1. gaseous ClO, name: chlorine monoxide: B2GP-PLYP-D3(BJ)//ωB97X-D3(BJ) AIE 10.72 eV, adiabatic electron affinity 2.25 eV
2. gaseous InCl2(OSiH3), name: dichloro(siloxo)indium: ωB97M-V//ωB97X-D3(BJ) (remark: not checked against measurements; the ion is at best metastable) AIE 10.04 eV
3. gaseous GeCl2(NEtMe), name: dichloro(ethylmethylamido)germanium: PBE0-D3(BJ)//ωB97X-D3(BJ) (remark: not checked against measurements; the ion is at best metastable) AIE 7.33 eV
4. gaseous AlCl3, name: aluminium trichloride: r2SCAN-D4//ωB97X-D3(BJ) AIE 11.13 eV
5. gaseous BI2, name: boron diiodide: ωB97M-V//ωB97X-D3(BJ) AIE 6.74 eV
6. gaseous WCl5(OEt), name: pentachloro(ethoxo)tungsten: r2SCAN-D4//ωB97X-D3(BJ) (remark: not checked against measurements; the ion is at best metastable) AIE 9.52 eV
7. gaseous RhBr3, name: rhodium tribromide: PBE0-D3(BJ)//ωB97X-D3(BJ) (remark: not checked against measurements; a ground state's spin is unsure; the ion may have a lower form) AIE 9.19 eV
8. gaseous AlF3(CO), name: carbonyltrifluoroaluminium: CCSD(T)//ωB97X-D3(BJ) (remark: not checked against measurements; DFT may falsely share the charge between the ion's pieces) IE_ad (cation made up of loosely associated fragments) 12.96 eV
9. gaseous TaCl4(CO), name: carbonyltetrachlorotantalum: ωB97M-V//ωB97X-D3(BJ) (remark: not checked against measurements) AIE 7.35 eV
10. gaseous SbCl3(PH3), name: trichloro(phosphine)antimony: CCSD(T)//ωB97X-D3(BJ) (remark: not checked against measurements; DFT may falsely share the charge between the ion's pieces) IE_ad (cation made up of loosely associated fragments) 9.06 eV
11. gaseous GeCl(SMe2), name: chloro(dimethyl sulfide)germanium: ωB97M-V//ωB97X-D3(BJ) (remark: not checked against measurements) AIE 6.24 eV
12. gaseous SiH(SiMe3), name: hydrido(trimethylsilyl)silicon: ωB97M-V//ωB97X-D3(BJ) (remark: not checked against measurements) AIE 7.41 eV
13. gaseous BH(NH2)2, name: diaminoborane: B2GP-PLYP-D3(BJ)//ωB97X-D3(BJ) (remark: not checked against measurements) AIE 9.31 eV
14. gaseous Re(NMe2), name: (dimethylamido)rhenium: PBE0-D3(BJ)//ωB97X-D3(BJ) (remark: not checked against measurements; a ground state's spin is unsure) AIE 6.53 eV
15. gaseous CH2I, name: iodomethyl radical: B2GP-PLYP-D3(BJ)//ωB97X-D3(BJ) AIE 8.30 eV
16. gaseous GaCl2(NMe2), name: dichloro(dimethylamido)gallium: ωB97M-V//ωB97X-D3(BJ) (remark: not checked against measurements) AIE 8.36 eV, adiabatic electron affinity 1.19 eV, first VDE of the corresponding monoanion 2.36 eV
17. gaseous CrBr2, name: chromium dibromide: B2GP-PLYP-D3(BJ)//ωB97X-D3(BJ) (remark: not checked against measurements; spin-contaminated) AIE 9.26 eV
18. gaseous BCl(NMe2)2, name: chlorobis(dimethylamino)borane: B2GP-PLYP-D3(BJ)//ωB97X-D3(BJ) (remark: not checked against measurements) AIE 7.92 eV
19. gaseous HN3, name: hydrazoic acid: r2SCAN-D4//ωB97X-D3(BJ) AIE 10.65 eV
20. gaseous HfO, name: hafnium monoxide: CCSD(T)//ωB97X-D3(BJ) AIE 7.86 eV
21. gaseous SeO2Cl, name: chlorodioxoselenium: ωB97M-V//ωB97X-D3(BJ) (remark: not checked against measurements) adiabatic ionisation potential (AIP) for forming the rearranged cation 9.57 eV, EA_v 3.97 eV, first VDE of the corresponding monoanion 4.87 eV
22. gaseous BClI, name: chloroiodoboron: CCSD(T)//ωB97X-D3(BJ) AIE 7.02 eV
23. gaseous SiBr2I, name: dibromoiodosilyl radical: r2SCAN-D4//ωB97X-D3(BJ) AIE 7.56 eV
24. gaseous PH(OtBu), name: (tert-butoxo)hydridophosphorus: ωB97M-V//ωB97X-D3(BJ) (remark: not checked against measurements) AIE 7.28 eV
25. gaseous AlCl2(NCMe), name: (acetonitrile)dichloroaluminium: ωB97M-V//ωB97X-D3(BJ) (remark: not checked against measurements) AIE 5.55 eV
26. gaseous C2H3, name: vinyl radical: r2SCAN-D4//ωB97X-D3(BJ) AIE 8.75 eV
27. gaseous NiHF, name: fluorohydridonickel: CCSD(T)//ωB97X-D3(BJ) (remark: not checked against measurements) adiabatic ionisation potential (AIP) for forming the rearranged cation 7.96 eV, EA_v 1.99 eV, adiabatic electron affinity 2.05 eV, first VDE of the corresponding monoanion 2.16 eV
28. gaseous CuCl(SMe2), name: chloro(dimethyl sulfide)copper: B2GP-PLYP-D3(BJ)//ωB97X-D3(BJ) (remark: not checked against measurements; the double hybrid and the other functionals disagree) AIE 9.59 eV, adiabatic electron affinity (anion optimises to a rearranged structure) 0.33 eV, anion VDE (rearranged anion structure) 2.32 eV
29. gaseous CH3CH2CH2CH2S: ωB97M-V//ωB97X-D3(BJ) (remark: not checked against measurements) adiabatic ionisation potential (AIP) for forming the rearranged cation 6.12 eV
30. gaseous CH3C(CH2)(CH3)NH2: ωB97M-V//ωB97X-D3(BJ) (remark: not checked against measurements) adiabatic ionisation potential (AIP) for forming the rearranged cation 4.80 eV
31. gaseous CoF2Cl, name: chlorodifluorocobalt: r2SCAN-D4//ωB97X-D3(BJ) (remark: not checked against measurements; a ground state's spin is unsure) AIE 11.93 eV
32. gaseous Mo(CO)2(N2), name: dicarbonyl(dinitrogen)molybdenum: PBE0-D3(BJ)//ωB97X-D3(BJ) (remark: not checked against measurements; a ground state's spin is unsure) AIE 7.58 eV